DFT results

- O8 Sn3 Zr1 (space group Pmmm, orthorhombic): r2SCAN volume 12 Å³/atom
- Cu1 Ge2 Ni5 (space group I4/mmm, tetragonal): r2SCAN volume 11 Å³/atom